Calculations on Re2C [P63/mmc] with DFT-LDA yield a density of states N(E) averaged over approximately EF ± 0.4 eV of 0.265 states/eV per atom. Calculations on a neutral Sc-on-Na antisite defect in NaMg4Sc [F-43m, cubic] (24-atom supercell) with GGA-PBE yield a density of states N(E) averaged over approximately EF ± 0.4 eV of 0.844 states/eV per atom. Calculations on a neutral H interstitial in rock-salt TaC [Fm-3m] (32-atom cell) with LAK yield a density of states N(E) averaged over approximately EF ± 0.4 eV of 0.254 states/eV per atom. Calculations on Sn replacing Si in PdSi [P213, cubic] (1 in every 16 substituted) with PBEsol+SOC yield a density of states N(E) averaged over approximately EF ± 0.4 eV of 0.380 states/eV per atom. Calculations on V2InC [P63/mmc] (under +1.5% of biaxial strain in the (0001) plane (on the ordered crystal's own axes)) with GGA-PBEsol yield a density of states N(E) averaged over approximately EF ± 0.4 eV of 0.695 states/eV per atom. Calculations on the (10-10) surface of hcp Al [P63/mmc] (7.4 Å film) with GGA-PBE yield a density of states N(E) averaged over approximately EF ± 0.4 eV of 0.476 states/eV per atom. With GGA-PBEsol, we obtain for YNi2Pt3 [Cmmm, orthorhombic] a density of states N(E) averaged over approximately EF ± 0.4 eV of 0.935 states/eV per atom, a degree of spin polarisation around EF of -2.26 %, a largest local magnetic moment (spin contribution) of 0.075 μB and an YNi5–YPt5 mixing energy (P6/mmm endmembers as reference) of -75.98 meV atom⁻¹. Calculations on a neutral As monovacancy in BeGePAs [R3m, rhombohedral] (28-atom supercell) with PBE+D3(BJ) yield a density of states N(E) averaged over approximately EF ± 0.4 eV of 0.137 states/eV per atom. With GGA-PBE, we obtain for Cu replacing Pt in PtPdGeSi [P21/m, monoclinic] (12.5% Cu doping) a density of states N(E) averaged over approximately EF ± 0.4 eV of 0.299 states/eV per atom. With GGA-PBE, we obtain for ScTi2N3 [Immm] a density of states N(E) averaged over approximately EF ± 0.4 eV of 0.358 states/eV per atom, a Drude ħω_p (rms average over x, y and z) of 5.976 eV, a directionally averaged resistivity–mean free path product of 8.867 10⁻¹⁶ Ω m² and a TiN–ScN mixing energy (Fm-3m endmembers as reference) of 12.31 meV atom⁻¹. Calculations on neutral N in an interstitial position in face-centered cubic Mg (27-atom supercell) with GGA-PBEsol yield a density of states N(E) averaged over approximately EF ± 0.4 eV of 0.463 states/eV per atom. With AM05, we obtain for VB2 [Cmmm, orthorhombic] a density of states N(E) averaged over approximately EF ± 0.4 eV of 0.404 states/eV per atom. With GGA-PBE, we obtain for Nb2S3Se [P3m1] (remark: doubtful) a density of states N(E) averaged over approximately EF ± 0.4 eV of 0.686 states/eV per atom. Calculations on Ga substituting for Ni in NiCuO4 [Imma] (1 in 4) with GGA-PBEsol (remark: doubtful) yield a density of states N(E) averaged over approximately EF ± 0.4 eV of 0.475 states/eV per atom and a degree of spin polarisation around EF of 18.31 %. Calculations on SrAl4 [I4/mmm] with GGA-PBE yield a density of states N(E) averaged over approximately EF ± 0.4 eV of 0.287 states/eV per atom. Calculations on N substituting for C in HfNbC2 [R-3m] (1 in 14) with GGA-PBE yield a density of states N(E) averaged over approximately EF ± 0.4 eV of 0.314 states/eV per atom.